{"formula": "V2NbTa2C5(001) surface", "sg": "Immm, No. 71", "case": "23.0 Å film", "xc": "r2SCAN", "remark": "doubtful: it includes the strain energy of another functional's geometry", "surface energy [J/m²]": 3.57}